| compound | system | theory | remark | ¹⁷O NMR quadrupolar coupling parameter C_Q [MHz] |
|---|---|---|---|---|
| a-InGaZnO₄ obtained at a quenching rate of 3 K ps⁻¹ | O atom (bonded to 2 In, 1 Ga and 1 Zn; 3.91 Å from the defect) at an O vacancy (charge 0; the missing O was bonded to 1 In, 1 Ga and 2 Zn; nearest metals Zn at 1.4 Å, Zn at 1.7 Å, In at 2.3 Å, Ga at 2.7 Å and Ga at 3.1 Å) | LAK on r2SCAN geometries | such values missed their lab check; a learned potential made the glass; includes a lasting rearrangement of the glass | -1.77 |